Compound, Space group, Functional, Result
YCr4Cm3O12, Pm, r²SCAN+U, mean Bader atomic volume of yttrium 12.2 Å^3; mean Bader atomic volume of chromium 7.4 Å^3; Bader basin volume averaged over Cm sites 16.0 Å^3; mean Bader atomic volume of oxygen 11.4 Å^3
ZnAu2CuMg2Sc2, P-4m2, r²SCAN, mean Bader atomic volume of scandium 11.2 Å^3; mean Bader atomic volume of magnesium 5.9 Å^3; mean Bader atomic volume of copper 21.5 Å^3; mean Bader atomic volume of gold 31.4 Å^3; mean Bader atomic volume of zinc 21.9 Å^3